Calculated properties

[r²SCAN] RbAsF6(11-20) surface (R-3), 3.8-Å-thick slab: electron affinity χ = 2.94 eV
[GGA-PBEsol] SnPtS4 (P2/m), free-standing 2D crystal, 3-layer slab: electron affinity χ = 5.00 eV
[GGA-PBEsol] cubic CdS(110) surface (F-43m), 18.6-Å-thick slab: electron affinity χ = 4.66 eV [lab value: CdS (P63mc): electron affinity = 4.5 eV]
[HSE06@PBE] rocksalt AgCl(110) surface, 3.9-Å-thick slab: electron affinity χ = 3.96 eV [lab value: AgCl (Fm-3m): electron affinity = 3 eV]
[GGA-PBEsol] SnSiO4(110) surface (C2221), 10.2-Å-thick slab: electron affinity χ = 5.89 eV
[HSE06@PBE] MgCl2, free-standing 2D crystal: electron affinity χ = 2.54 eV
[optB88-vdW] GaTe (R3m), free-standing 2D crystal, 2-layer slab: electron affinity χ = 4.24 eV
[r2SCAN+D4] CuPt-ordered InGaSb2(11-20) surface, 4.5-Å-thick slab: electron affinity χ = 3.75 eV
[PBEsol+D3(BJ)] Sb4Se3S3, free-standing 2D crystal (remark: doubtful): electron affinity χ = 4.41 eV
[GGA-PBEsol] GaAlNAs(11-20) surface (P3m1), 3.6-Å-thick slab: electron affinity χ = 3.37 eV
[HSE06@PBE] KLuF4 (R-3m), (11-20) surface, 5.8 Å film: electron affinity χ = 1.74 eV
[GGA-PBE] roquesite (CuInS2), (110) facet, 7.9-Å-thick slab: electron affinity χ = 4.44 eV [lab value: CuInS2 (chalcopyrite, I-42d): electron affinity = 4.04 eV]